| compound | space group | system | method | remark | surface energy [J/m²] | measured |
|---|---|---|---|---|---|---|
| Mg2IrZn2 | C2/c | (100) surface, 9.1 Å film | r2SCAN+D3(BJ) | - | 1.31 | - |
| (110)-oriented ordered MgIn$_{0.75}$Ga$_{0.25}$ surface | P4/mmm | t$_{film}$ = 9.1 Å | DFT (LDA) | doubtful: it includes the strain energy of another functional's geometry | 0.73 | - |
| (11-20)-oriented B$_3$P$_2$As surface | P3m1 | t$_{film}$ = 6.5 Å | PET-OMat-S (machine-learned potential) | - | 1.67 | - |
| Ga3P2As | Cc | (010) surface, 17.5 Å film | DFT-HSE06 | - | 0.77 | - |
| (010)-oriented CoLaC surface | P2$_1$/c | t$_{film}$ = 12.5 Å | DFT-r2SCAN | - | 1.37 | - |
| (110)-oriented AcSCl surface | F-43m | t$_{film}$ = 12.3 Å | DFT-PBEsol | - | 0.51 | - |
| Ta | P63/mmc | (0001) surface, 13.7 Å film | DFT-r2SCAN | - | 3.65 | Ta (Im-3m): mean surface energy 2.5 J/m² (solid-vapor, at the melting point) |
| (100)-oriented TiZr$_5$C$_6$ surface | C2/m | t$_{film}$ = 20.8 Å | vdW-DF-C09 | doubtful: it includes the strain energy of another functional's geometry | 2.04 | - |
| (10-10)-oriented InNiLa surface | P-62m | t$_{film}$ = 12.8 Å | DFT-PBEsol | - | 1.21 | - |
| (110)-oriented ZnAu$_2$Hf surface | Fm-3m | t$_{film}$ = 4.6 Å | DFT-HSE06 | doubtful: it includes the strain energy of another functional's geometry | 1.20 | - |
| (110)-oriented Ga$_3$ZnCo$_4$ surface | P4/mmm | t$_{film}$ = 8.0 Å | DFT-PBEsol | - | 1.96 | - |
| PdNi3 | R-3m | (11-20) surface, 5.1 Å film | DFT-r2SCAN | - | 2.04 | - |